Calculated properties

With r²SCAN, we obtain for YFe11Si (P4/nmm) a calculated density of 7.04 g/cm³, an energy above the convex hull of competing phases of 26 meV/atom, an atomization energy per atom of 4.74 eV/atom and a Fermi-level density of states of 0.80 per eV per atom.
With r²SCAN, we obtain for BLuO₅Si (P2₁/c) a calculated density of 5.24 g/cm³, an energy above the convex hull of competing phases of 102 meV/atom and an atomization energy per atom of 6.79 eV/atom.